First-principles data

[HSEsol] SnRhSr(100) surface (P4/nmm, No. 129), 6.7 Å slab: DOS within ~0.2 eV of E_F = 0.447 states/eV per atom
[r²SCAN+D3(BJ)-ATM] GaZn3AgS5 (P1, No. 1), substitutional boron on the zinc site (site 1 of 6), site fraction 1/12: total spin moment m_s of the cell = 1 μ_B, maximum spin magnetic moment on a single atom = 0.235 μ_B